## Rb2SrSn2S4 (C2/m, #12), +1% biaxial strain in the (001) plane
WC results
mean electron effective mass: 0.42 electron masses

## GeSi5 (P2/c, #13), +2% biaxial strain in the (001) plane
HSE06 hybrid DFT results
mean electron effective mass: 0.27 electron masses

## AuAlSe2 (I-42d, #122)
HSE06 hybrid DFT results
mean electron effective mass: 0.11 electron masses

## La2YAlO6 (I4/m, #87)
r2SCAN meta-GGA results
mean electron effective mass: 0.77 electron masses

## cubic KTO
r²SCAN+SOC results
mean electron effective mass: 0.41 electron masses
observed: electron mass 0.8 m_e (perovskite, density-of-states, Seebeck coefficient)

## ZnGa2S4 (P-3m1), at 4 GPa
r²SCAN+D3(BJ) results
mean electron effective mass: 0.45 electron masses

## R-niobium(V) oxide (C2/m, #12), +1.5% biaxial strain in the (100) plane, other dimensions held
r²SCAN+rVV10 results
mean electron effective mass: 0.73 electron masses
observed: unstrained Nb2O5 (phase not stated): electron mass 3 m_e (density-of-states)

## lead bromochloride (Cmmm, #65)
rev-vdW-DF2 results
remark: doubtful
mean electron effective mass: 0.33 electron masses

## ordered Cs0.5Na0.5Br (P4/nmm, #129), -1.5% biaxial strain in the (001) plane
r2SCAN meta-GGA results
mean electron effective mass: 0.37 electron masses

## Mg2Cd2ZnS5 (Imm2)
AK13 results
mean electron effective mass: 0.37 electron masses

## C10H5ClO3 (P-1)
r²SCAN+D3(BJ) results
mean electron effective mass: 6.58 electron masses

## C6H23N3NiO7Te (P-1, #2)
PBEsol+SOC results
mean electron effective mass: 3.05 electron masses